Compound	Symmetry	Theory	Frequency ω of the strongest infrared-active mode [cm⁻¹]	Highest infrared intensity among the vibrational modes [km/mol]	IR intensity summed over all modes [km/mol]	Maximum polar LO phonon wavenumber [cm⁻¹]
CuAl3As2Se2	P-4m2	r2SCAN	354	1134	2306	405
Be2SnGeAs4	I-4	r2SCAN	497	525	1553	546
BaSeO3	P21/m, #11	r2SCAN	707	636	2205	814
YBa2O3F	P4/nmm, #129	r2SCAN	244	1275	4507	617
MoSnScO6	P42nm, #102	PBEsol+U	364	2636	13070	758
SrGeB2O6	R-3, #148	r2SCAN	1245	5304	8282	1405
Nd4Na5Si4O16F	I-4, #82	r2SCAN	927	4183	18011	1031
Y5Lu3O12	P1, #1	r2SCAN	287	2001	16026	622
ZnCa2PN	P21/m, #11	r2SCAN	291	1320	4040	676
La3AlS6	Cmc21	r²SCAN+rVV10 and r²SCAN	215	596	5106	467
BaSrO4	C2/m, #12	r2SCAN	177	406	1755	388
Nb2Cs5S4Cl9	Immm, #71	r²SCAN+rVV10 and r²SCAN	261	249	1773	592
Ti6Sr2O13	C2/m, #12	r²SCAN+U and HSE06	603	5245	33629	920
CuK2Sb	Cmcm, #63	r²SCAN+rVV10 and r²SCAN	85	84.5	329	253
dolomite CaMg(CO3)2	R-3	r2SCAN	1431	5269	7308	1585
Be2CdSe3	Fdd2, #43	r2SCAN	439	418	2589	536
CaCo3P4O14	P21/c, #14	r²SCAN+U and HSE06	1000	1780	15081	1234
BiIn2Te4	P4/nnc	r²SCAN+rVV10 and r²SCAN	85	619	1358	197
AuAsF6	Ia-3, #206	r2SCAN	647	1204	1848	707
ZnGeP2	P-4m2	r2SCAN	354	537	943	399
TaNbO2N2	C2/m	r2SCAN	479	4366	17991	1025
AgAs3O8	C2/m, #12	r2SCAN	713	1930	7644	970
MoIn6O12	R-3, #148	r2SCAN	288	4952	21068	695
Al3GaSb4	P-43m, #215	r²SCAN+rVV10 and r²SCAN	313	988	1495	341